Calculated properties

We ran r2SCAN on Na6CdCl8 [Fm-3m] (temperature: 150, grain: 20) and found that its phonon thermal conductivity κ$_{ph}$ in the direction where it is highest, from the Boltzmann equation with r2SCAN at 150 K is 3.01 W m-1 K-1, its average LTC at 150 K excluding isotope scattering, from r2SCAN Boltzmann transport calculations is 3.06 W m-1 K-1, its Γ$_{4ph}$/Γ$_{total}$ of heat-carrying phonons at 150 K (r2SCAN, BTE) is 8.4 %, its Λ at κ$_{cum}$/κ$_{L}$ = 0.5 (r2SCAN phonon BTE, 150 K) is 17.6 nm, its aa component of the lattice thermal conductivity tensor at 150 K (BTE with r2SCAN force constants) is 3.01 W m-1 K-1 and its lattice contribution to the thermal conductivity along b at 150 K (Boltzmann transport, r2SCAN meta-GGA) is 3.01 W m-1 K-1.